Simulation summary

crystal & symmetry & system & theory & result \\
\hline
V₂In & I4/mmm, #139 & - & PET-OMAD-S (machine-learned potential) & volume 15.6 Å³ per atom \\
Ruddlesden-Popper Rb₃Cd₂Cl₇(100) slab & - & 7.8 Å film & r2SCAN & surface energy 0.20 J/m² \\
Ga5N2P2As & Imm2 & - & HSE06 & theoretical smallest direct gap 1.262 eV \\
Co₂PdNi₄(112̄0) slab & R3m, #160 & 6.3 Å film & EAM (force field) & surface energy 1.95 J/m² \\